Computed values

With HISS, we obtain for the (010) surface of Sr3Au4Al2 in C2/m (9.1 Å film) (remark: doubtful: it includes the strain energy of another functional's geometry) a specific surface energy of 0.84 J/m2.
With WC, we obtain for the (110) facet of tin platinum germanide SnPtGe in No. 216 (6.6 Å film) (remark: doubtful: it includes the strain energy of another functional's geometry) a specific surface energy of 0.83 J/m2.
Calculations on the (11-20) facet of gold tin antimonide AuSn2Sb in No. 166 (4.2 Å film) with HISS (remark: doubtful: it includes the strain energy of another functional's geometry) yield a specific surface energy of 0.41 J/m2.
With GGA-PBEsol, we obtain for the (100) facet of tantalum tungsten carbide Ta4WC5 in No. 12 (13.5 Å film) a specific surface energy of 3.49 J/m2.
With HSE06 hybrid DFT, we obtain for the intermetallic CaZn3Ga(100) surface in No. 107 (8.3 Å film) (remark: doubtful: it includes the strain energy of another functional's geometry) a specific surface energy of 0.93 J/m2.
With HSE06 hybrid DFT, we obtain for the (010) facet of molybdenum cobalt germanide MoCoGe4 in No. 26 (16.1 Å film) (remark: doubtful: it includes the strain energy of another functional's geometry) a specific surface energy of 2.04 J/m2.
With GGA-PBEsol, we obtain for the (101) surface of La2SbO2 in I4/mmm (11.5 Å film) a specific surface energy of 0.71 J/m2.
With r2SCAN meta-GGA, we obtain for the (100) surface of PdGa3 in Cmcm (8.5 Å film) a specific surface energy of 0.89 J/m2.